{"formula": "Mn2Fe3Co3", "sg": "Pmm2, No. 25", "case": "under uniaxial strain of +3.6% in the [100] direction, other dimensions fixed", "xc": "MEAM (force field)", "strain energy [meV per atom]": 9.959, "longitudinal stress in uniaxial tension (+) or compression (−) [GPa]": 7.178}
{"formula": "wurtzite GaP", "case": "[0001] axis strained uniaxially by -2.4%", "xc": "MACE-MPA-0 (machine-learned potential)", "strain energy [meV per atom]": 6.547, "longitudinal stress in uniaxial tension (+) or compression (−) [GPa]": -4.159}
{"formula": "TaN", "sg": "I41md", "case": "-1% biaxial strain in the (001) plane", "xc": "SevenNet-0+D3(BJ) (machine-learned potential)", "strain energy [meV per atom]": 4.655, "⟨σ_∥⟩ (tension positive) [GPa]": -6.999}
{"formula": "GeSiCSn", "sg": "Pmn2_1, No. 31", "case": "[100] axis strained uniaxially by +3%", "xc": "SevenNet-l3i5 (machine-learned potential)", "strain energy [meV per atom]": 6.621, "longitudinal stress in uniaxial tension (+) or compression (−) [GPa]": 4.034}
{"formula": "Ba2CaTi3O9", "sg": "P4/mmm", "case": "+0.5% biaxial strain in the (001) plane", "xc": "rigid-ion Morse (force field)", "strain energy [meV per atom]": 0.477, "⟨σ_∥⟩ (tension positive) [GPa]": 1.199}
{"formula": "Hg3AsSe4I", "case": "freestanding sheet, strained +0.5% along both in-plane axes", "xc": "PBEsol", "strain energy [meV per atom]": 0.220, "average in-plane stress (tensile positive) [N/m]": 0.145}
{"formula": "anatase TiO2", "case": "biaxially strained by +2% in the (001) plane", "xc": "PBEsol", "strain energy [meV per atom]": 7.918, "⟨σ_∥⟩ (tension positive) [GPa]": 5.822}
{"formula": "L12 ScIn3", "case": "(111) in-plane biaxial strain of -1.5%, no out-of-plane cell relaxation", "xc": "PET-OMat-S (machine-learned potential)", "strain energy [meV per atom]": 4.201, "⟨σ_∥⟩ (tension positive) [GPa]": -1.995}
{"formula": "rock-salt AlN", "case": "biaxially strained by -2% in the (001) plane", "xc": "PBEsol+D3(BJ)", "strain energy [meV per atom]": 12.69, "⟨σ_∥⟩ (tension positive) [GPa]": -12.48}
{"formula": "hcp Mg", "sg": "P6_3/mmc, No. 194", "case": "(0001) in-plane biaxial strain of +2%, no out-of-plane cell relaxation", "xc": "PET-OMAD-S (machine-learned potential)", "strain energy [meV per atom]": 4.612, "⟨σ_∥⟩ (tension positive) [GPa]": 1.567}
{"formula": "InGaAl2O6", "sg": "R3, No. 146", "case": "[0001] axis strained uniaxially by -0.8%", "xc": "SevenNet-l3i5 (machine-learned potential)", "strain energy [meV per atom]": 0.552, "longitudinal stress in uniaxial tension (+) or compression (−) [GPa]": -2.183}
{"formula": "InGa2N3", "sg": "P3m1, No. 156", "case": "biaxially strained by +2% in the (0001) plane", "xc": "GFN1-xTB (tight binding)", "strain energy [meV per atom]": 5.995, "⟨σ_∥⟩ (tension positive) [GPa]": 3.274}